Calculated properties

Task: estimate the r2SCAN result for scheelite-type yttrium vanadate (-2.4% biaxial strain in the (100) plane).
Answer: strain-induced change in total energy 10.33 meV per atom and mean biaxial stress (tension positive) -5.585 GPa

Task: estimate the PBEsol result for TaTiMn (Imma).
Answer: formation energy from the elements -0.19 eV atom⁻¹

Task: estimate the LDA result for PtCo₂ (Cmcm, no. 63) (spins up-down-up-down).
Answer: maximum site-projected spin moment 0.803 μ_B and ΔE with respect to the parallel-spin start 230.6 meV per Co atom

Task: estimate the r2SCAN result for NiBa₃O₄ (R3̄c, no. 167) (+1% biaxial strain in the (0001) plane).
Answer: maximum site-projected spin moment 1.311 μ_B

Task: estimate the SevenNet-0+D3(BJ) (machine-learned potential) result for InCd₂SbO₆ (R3, no. 146) (on the lattice of Mg2InSbO6).
Answer: elastic stiffness c44 56.78 GPa, VRH Poisson's ratio 0.411, isotropic aggregate VP 6.190 km/s, vt (polycrystal) 2.411 km/s and θD from the mean sound velocity 361.6 K

Task: estimate the N12-SX result for C₁₄H₄S₁₂ (P1̄, no. 2).
Answer: computed lowest direct bandgap 2.152 eV

Task: estimate the r2SCAN result for Hf₃Sr₄O₁₀ (I4/mmm, no. 139) (+0.5% biaxial strain in the (110) plane).
Answer: strain perpendicular to the (110) plane -0.355 %

Task: estimate the rMS-RPBEl result for NbSn4S6Se4 (P3m1) (remark: doubtful: it includes the strain energy of another functional's geometry).
Answer: formation energy from the elements -0.36 eV atom⁻¹

Q: What does HSE06+D3 give for C₆H₆BFO₂ (P2₁/c, no. 14) (+2% biaxial strain in the (010) plane)?
A: The computed energy gap is 4.94 eV.

Q: What does MVS give for triiron boride (I4̄2m, no. 121) (-3.6% biaxial strain in the (100) plane, other dimensions held)?
A: The density of states N(E) averaged over approximately EF ± 0.4 eV is 0.523 states/eV per atom, the spin polarization near the Fermi level is -30.95 % and the maximum site-projected spin moment is 2.400 μ_B.

Task: estimate the AM05 result for Ta2W3 (R-3m).
Answer: volume 16.1 Å³ per atom

Q: What does LDA give for In₂NAs (R3m, no. 160) (remark: doubtful)?
A: The Fermi velocity averaged over the Fermi surface is 3.591 10⁵ m/s.